Calculated properties

r²SCAN gives Au₃NiLa₄ [No. 25] a magnetic moment of 0.00 μB/atom. r²SCAN predicts that In3O5 [P-1] has a magnetic moment of 0.00 μB/atom.